Compound; Symmetry; Method; Formation enthalpy [eV/atom]; experimental value
MgF2; I41/amd; PBEsol; -3.50; MgF2 (P42/mnm): formation enthalpy -1124.2 kJ/mol, or -3.8839 eV/atom (298 K)
lithium titanium pyrophosphate; No. 4; r²SCAN+U; -2.75; -
Fe8AuB8; No. 59; r²SCAN; -0.24; -
TaNF2; No. 194; r²SCAN+rVV10; -2.31; -